DFT results

formula  symmetry  system  method  remark  result
gaseous TiH3(SH)  -  name: trihydrido(sulfanyl)titanium  ωB97M-V//ωB97X-D3(BJ)  -  Ti 3d character of the excess-electron orbital in the relaxed anion 93 %; proportion of the added electron's orbital lying outside the occupied shells of the free atoms at the optimized anion geometry 5 %; rms radius of the added electron's orbital at the anion equilibrium geometry 1.1 Å
hexafluoroacetylacetone (enol) adsorbed on hydroxylated wurtzite ZnO(10-10), with 3.0 terminal OH, 3.0 bridging OH and 3.0 H2O per nm²  -  coverage 0.75 per nm², reacted: split into C5HO2F6 (on Zn) and H (on O), 1 O-H bond opened  rev-vdW-DF2//r2SCAN+rVV10  not checked against measurements; other products may be lower  reaction energy for chemisorption from the gas, with reaction at the surface (negative = exothermic) -0.89 eV
hydroxylated hexagonal La2O3(0001), with 10.0 OH per nm²  -  inhibitor layer of aniline (bound by aniline + OH* → C6H6N* + H2O), 1.20 nm² cell  r2SCAN+rVV10  this method missed its lab check on layers' densities and losses; sensitive to the site; the slab has a lower form  ΔE<sub>rxn</sub> per added molecule, 0 → 0.8 nm⁻² 0.17 eV; ΔE<sub>rxn</sub> per added molecule, 0.8 → 1.7 nm⁻² 0.31 eV; ΔE<sub>rxn</sub> per added molecule, 1.7 → 2.5 nm⁻² 0.29 eV
aluminum antimonide  F-43m  Mg-on-Al substitution (MgAl), charge state -1  DFT-r2SCAN  -  on-site IFC of Mg (isotropic) 5.9 eV/Å²
F-covered Al(111) (8.2 F atoms per nm² on the terrace)  -  etch step *AlF2 + *F → AlF3(g) (the Al is an adatom, and takes F from the terrace), A = 1.10 nm² per surface cell  r2SCAN+rVV10  other bonds change too; the saddle may be that of another motion  ΔZPE from the path's initial state to the transition state 0.00 eV
gaseous InMe2(NEt2)  -  name: (diethylamido)dimethylindium  ωB97M-V//ωB97X-D3(BJ)  not checked against measurements  VIE 7.33 eV; adiabatic ionization potential 6.74 eV; EA (adiabatic) 0.32 eV; vertical detachment energy of the anion 1.11 eV
clean Ru(0001) surface  -  reaction HfCp(NMe2)3 → C11H22HfN3* + H* (by C-H scission; HfCp(NMe2)3 = (cyclopentadienyl)tris(dimethylamido)hafnium) at a full inhibitor layer of benzenethiol (bound by PhSH → C6H5* + S* + ½ H2; 1.9 per nm²), less one molecule per cell,, slab cell with a surface area of 1.57 nm²  r2SCAN+rVV10  -  Bader atomic charge of the Ru atom taking part in the reaction, at the transition state 0.07 e; Bader atomic charge of the C atom taking part in the reaction, at the transition state -0.32 e; Bader atomic charge of the H atom taking part in the reaction, at the transition state -0.01 e
ZnO (P63mc) with Nb on 2.08% of the Zn sites (8.8×10²⁰ cm⁻³)  -  periodic array of neutral dopants, at the undoped r2SCAN lattice, site symmetry m, no spin-orbit coupling  LAK on r2SCAN geometries  the same calculation in HSE06 missed its lab check; another form is close in energy, and other methods may prefer it  m<sub>opt</sub>,∥c (undoped host, RBA, matched electron concentration) 0.508 m₀; optical effective mass perpendicular to the c axis (undoped host, rigid bands, same electron concentration) 0.526 m₀
isolated system of one neutral boron atom and one neutral niobium atom  -  lowest electronic state found, classical scattering, repulsive part of the potential, vs. center-of-mass energy  scalar-relativistic ωB97M-V  not checked against measurements  momentum transfer cross-section σ<sub>mt</sub> at a collision energy of 100 eV 2.35 Å²; momentum transfer cross-section σ<sub>mt</sub> at a collision energy of 300 eV 1.34 Å²; momentum transfer cross-section σ<sub>mt</sub> at a collision energy of 1000 eV 0.605 Å²; momentum transfer cross-section σ<sub>mt</sub> at a collision energy of 3000 eV 0.256 Å²
low-density a-InGaZnO<sub>4</sub> (ρ = 5.24 g/cm³)  -  O atom (bonded to 2 In and 1 Ga; 3.41 Å from the defect) at an O vacancy (charge +2; the missing O was bonded to 1 In, 1 Ga and 1 Zn; nearest metals Ga at 2.1 Å, In at 2.4 Å, Zn at 2.4 Å, Zn at 2.8 Å and In at 3.2 Å)  DFT-r2SCAN  not checked against measurements; a learned potential made the glass; without the cell's charged background, about 0.2 eV higher per unit of positive charge; with the core hole its sign may differ  initial-state chemical shift of the O 1s binding energy from its mean in the defect-free film -0.34 eV; O 1s binding energy shift in the initial-state approximation, relative to the same atom without the defect -0.01 eV
bare Co(0001)  -  reaction Ru(EtCp)(NC4H4) → Ru(EtCp)* + NC4H4* (Ru(EtCp)(NC4H4) = (ethylcyclopentadienyl)(pyrrolyl)ruthenium), 0.84 nm² cell, gas at 10 Pa  transition-state theory on rev-vdW-DF2//r2SCAN+rVV10  this method missed its lab check on sticking probabilities; crowded by its periodic images; from a constrained structure, not a true saddle; the adsorbed molecule has a nearly broken bond; the product can fall back, so it assumes a further step that takes 1 s; with estimated vibrations  log10 of the net turnover frequency in s⁻¹ at 150 °C, neglecting competing reactions -10.2; log10 of the net turnover frequency in s⁻¹ at 250 °C, neglecting competing reactions -8.1; log10 of the net turnover frequency in s⁻¹ at 350 °C, neglecting competing reactions -6.7; log10 of the net turnover frequency in s⁻¹ at 450 °C, neglecting competing reactions -5.7
LiPd2Tl  I4/mmm  r2SCAN structure  HSE06 + Boltzmann transport with a constant relaxation time  the same calculation in r2SCAN missed its lab check on Hall coefficients for a constant mean free path; the mean Hall coefficient's sign depends on the scattering that is assumed; so anisotropic that a polycrystal's value can lie far from the mean  initial slope dρ_H/dB of the ordinary Hall resistivity for B ∥ a at 295 K (negative if electron-like) -0.886 ×10⁻¹⁰ m³/C; initial slope dρ_H/dB of the ordinary Hall resistivity at 295 K for B ∥ c (negative if electron-like) 0.813 ×10⁻¹⁰ m³/C; direction-averaged ordinary low-field Hall coefficient R<sub>H</sub> at 295 K (negative for electrons) -0.320 ×10⁻¹⁰ m³/C
thermal ALD of CoSi2 on Si-terminated CoSi2(111) from Co(EtCp)2, then SiH2I2  -  doses: 10 Pa for 2 s then 100 Pa for 10 s, with 5 s purges  a mean-field microkinetic model on optB88-vdW//rev-vdW-DF2 (worse than guessing on published processes)  this model missed its lab check; growth from the precursor alone may be false; the model has no sink for the precursor's carbon, so any that stays limits growth; no growth of CoSi2, with solid SiC favoured; that may be false, as this functional puts deposition too far uphill  net number of Co atoms deposited per unit area per cycle at 100 °C 0.00 atoms/nm²; net number of Si atoms deposited per unit area per cycle at 100 °C 0.00 atoms/nm²
zinc-doped Hf<sub>0.5</sub>Zr<sub>0.5</sub>O<sub>2</sub>, monoclinic P21/c polymorph, 3.12% cation-site substitution, 1.56% of O sites vacant as compensation  -  in-plane lattice fixed to the polar phase's (111) plane at 0% biaxial strain, most stable orientation of this phase, one Zr<sub>16</sub>Hf<sub>15</sub>ZnO<sub>63</sub> special quasirandom structure  r2SCAN+rVV10  not checked against measurements; the monoclinic phase is strongly distorted  mean static k value at fixed strain 28.6; clamped static ε<sub>⊥</sub>, with the long axis at approx. 55° and the twofold axis at approx. 55° to the film normal and the normal within its acute angle 22.7; ⟨ε<sub>∞</sub>⟩ 4.69; lowest principal static κ at fixed strain 16.7; intermediate principal low-frequency dielectric constant at constant strain, ionic plus electronic 23.8; highest principal static k value at fixed strain 45.4
cuprite copper(I) oxide  -  H-H pair (H<sub>i</sub>–H<sub>i</sub>), charge state 0, C1 symmetry  HSE06 at r2SCAN's lattice  the structure may be metastable in r2SCAN; the defect has a further local mode, which wasn't calculated  bond length r(H–O) in the defect centre 0.969 Å; average H–Cu distance over 2 Cu neighbors of the defect H atom closest to Cu 1.559 Å
amorphous In-Ga-Zn oxide (In:Ga:Zn = 1:3:2)  -  O atom (bonded to 1 In and 3 Zn; 3.73 Å from the defect) at an O vacancy holding two H (charge +2; as one H on metal and a hydroxyl; the missing O was bonded to 2 Ga and 1 Zn; nearest metals Ga at 1.7 Å, Zn at 1.9 Å, Ga at 2.5 Å, Ga at 3.1 Å and In at 3.5 Å)  LAK on r2SCAN geometries  such values missed their lab check; a learned potential made the glass  ¹⁷O quadrupole coupling C_Q (eQV_zz/h) 2.22 MHz
a 6-atom Cu cluster on bare β-Si3N4(0001)  -  lowest form found, unreacted with the surface  rev-vdW-DF2  the same calculation in r2SCAN+rVV10 missed its lab check; the program warned about an electronic state; the surface is metastable, as it has a lower form  adatom detachment energy (one atom, final state an isolated adatom) 0.16 eV
clean NiSi(010) (Pnma setting, b the shortest axis)  -  surface Si atom (bonded to 4 Ni and Si, and to O of the adsorbate; 0.1 Å below the adsorbate-free surface's top heavy atom; one of 2 alike) beside intact adsorbed acetylacetone (enol), areal coverage of 0.89 per square nanometer  PBEsol ΔSCF on r2SCAN+rVV10 geometries  its lab check passed, but had no case like this; the thin slab distorts; the surface is metastable, as it has a lower form  silicon 2p3/2 electron binding energy below the Fermi level after calibration against a single experimental peak 100.16 eV; binding energy offset of the silicon 2p3/2 photoemission peak from the substrate's own peak 0.40 eV
SnO2 (P42/mnm) with S on 2.08% of the O sites (1.1×10²¹ cm⁻³)  -  periodic array of neutral dopants, at the undoped r2SCAN lattice, site symmetry m, no spin-orbit coupling  TASK on r2SCAN geometries  not checked against measurements; another form is close in energy, and other methods may prefer it; the valence band edge is ill-defined  calculated mean energy of the S p level in the gap (above the valence band edge) 0.36 eV; calculated bottom of the S p level in the gap (above the valence band edge) 0.33 eV; calculated top of the S p level in the gap (above the valence band edge) 0.39 eV; S p gap-state occupancy 100 %; share on S of the S p level in the gap 46 %
atomic F adsorbed on fluorinated monoclinic HfO2(001), with 7.6 bridging F per nm²  -  surface concentration 0.95E14 cm-2  r2SCAN+rVV10  one of several forms of this termination; the surface is metastable, as it has a lower form  shortest F-Hf bond length between adsorbate and surface 1.92 Å
gaseous GaMe(OH)2  -  name: dihydroxo(methyl)gallium  binary-encounter-Bethe (BEB) theory on Hartree-Fock orbitals with an ωB97M-V threshold  not checked against measurements  100 eV total electron ionisation (EI) cross-section 8.94 Å²; 200 eV total electron ionisation (EI) cross-section 7.64 Å²; 500 eV total electron ionisation (EI) cross-section 4.87 Å²; 1000 eV total electron ionisation (EI) cross-section 3.09 Å²
silicon carbide  P6<sub>3</sub>mc  gallium occupying the silicon site at a fault with the (4,1) stacking sequence on the (0001) plane, 4H polytype, Zhdanov symbol read towards the Si-terminated face, charge state q = -1  HSE06 on r2SCAN geometries (VASP)  not checked against measurements; uncertain by about 0.005 eV from the potential step across the fault  segregation energy (on the site nearest the fault plane, negative if bound, from the bulk's hexagonal site, from the side of the polar fault on which the guest's energy is lower) 0.017 eV; segregation energy (on the lowest site near the fault, negative if bound, from the bulk's hexagonal site, from the side of the polar fault on which the guest's energy is lower) -0.067 eV
OH⁻ formation from GeCl(OH) by gas-phase DEA with loss of neutral GeCl  -  -  r2SCAN-D4//ωB97X-D3(BJ)  not checked against measurements  0 K thermochemical threshold energy 2.77 eV
amorphous InGaZnO_x (In/Ga/Zn molar ratio 4/1/1)  -  Ga atom (bonded to 4 O at 1.80 to 1.89 Å), quenched structure 1, no defects  HSE06 on r2SCAN geometries  such values missed their lab check; a learned potential made the glass  gallium-71 quadrupolar coupling C_Q 21.0 MHz
adsorbed SiH<sub>4</sub> on Si-terminated NbSi<sub>2</sub>(10-12)  -  -  optB88-vdW//rev-vdW-DF2  the same calculation in rev-vdW-DF2 missed its lab check; some starts fell apart, so it may be short-lived  E<sub>ads</sub> (negative if bound) -0.69 eV
hydroxylated monoclinic ZrO2(-111), with 4.5 bridging OH per nm²  -  reaction O-[C3H9Si]* + MoCl5 → O-MoCl4* + [C3H9Si]Cl at a full inhibitor layer of (dimethylamino)trimethylsilane (bound by SiMe3(NMe2) + H* → SiC3H9* + C2H7N; 3.0 per nm²), 1.33 nm² cell  rev-vdW-DF2//r2SCAN+rVV10  not checked against measurements; a higher saddle may lie on the way; a surface atom is drawn up, over an unknown barrier; an unconfirmed saddle; other bonds change too  transition-state level, with the zero of energy at the separated reactants 0.28 eV; transition-state energy relative to the adsorbed state 0.66 eV
disilicon dinitride oxide  Cmc2<sub>1</sub>  La-on-Si substitution (LaSi)  DD-RSH-CAM  the carriers may be the host's own; this method missed its lab check on levels  zero-phonon energy for electron capture at a centre of charge 0 5.07 eV; Franck–Condon shift for electron capture at charge 0 1.73 eV; average phonon energy for electron capture in charge state 0 80 meV; classical CC-diagram barrier to nonradiative electron trapping by a defect of charge 0 1.62 eV; emission maximum assuming radiative electron capture by a center of charge 0 3.34 eV; spectral width of the emission at T = 300 K (e⁻ capture, initial q = 0) 0.92 eV
amorphous Si<sub>42</sub>C<sub>10</sub>O<sub>64</sub> cell representing H-free SiOC with 9 at.% C  -  reaction Si-O + HF → Si-F + H-O of one molecule with one Si-O bond, encounter complex before reaction at one typical 1.63 Å bond, first shell of attacked Si: 4 O, of departing O: 2 Si, angle at O 134°  r2SCAN+rVV10  the glass is a bond-switching model  net atomic charge on the attacked Si (Bader) 3.26 e; Bader charge on the leaving O atom -1.63 e; net atomic charge of the molecule's F from Bader analysis -0.79 e; AIM charge on the hydrogen atom being transferred 0.75 e
MoO<sub>2</sub>F<sub>2</sub> + SiH<sub>2</sub>Cl<sub>2</sub> → MoO<sub>2</sub>(SiHCl<sub>2</sub>)F + HF (silylation, gas phase)  -  -  r2SCAN-D4//ωB97X-D3(BJ)  not checked against measurements; a species has a lower, rearranged form  enthalpy change from reactants to products at 298 K 130.6 kJ/mol
the reaction HfNCl2* → HfNCl* + Cl* on Hf/N-terminated HfN(100)  -  -  RPBE//rev-vdW-DF2  the program warned about an electronic state  reaction barrier measured from the adsorbed reactant 1.00 eV
α-gallium(III) nitride  -  Ga self-interstitial (Ga<sub>i</sub>), overall spin moment 0 μB when the defect charge is +3, 1 μB when it is +2  HISS  such values missed their lab check  E<sub>rel</sub> (q = +3, from the q = +2 geometry) 0.86 eV; Huang–Rhys factor S for relaxation in charge state +3 from the geometry of charge state +2 26; effective harmonic phonon energy of the q = +3 potential energy curve in the +3/+2 configuration coordinate diagram 29 meV; E<sub>rel</sub> (q = +2, from the q = +3 geometry) 0.94 eV; Huang–Rhys factor S for relaxation in charge state +2 from the geometry of charge state +3 27; effective harmonic phonon energy of the q = +2 potential energy curve in the +3/+2 configuration coordinate diagram 31 meV
hydrogenated amorphous carbon (a-C:H) with 36% H (modelled as C96H54)  -  reaction C=C + H2O → C(OH)-CH of one molecule with one C=C bond, at one 1.35 Å bond picked for a low transition state, with the attacked C bonded to 3 C, and the double bond's other C to 3 C at angles of 109° and 115° to the bond  PBE0-D3(BJ) on r2SCAN+rVV10 geometries  the glass is a bond-switching model  calculated supercell bandgap at the Γ point prior to insertion of the molecule 3.52 eV; calculated supercell band gap at Γ with the unreacted molecule nearby 3.49 eV; calculated Γ-point band gap of the cell at the transition state 2.13 eV; calculated HOMO–LUMO gap of the product cell at Γ 3.51 eV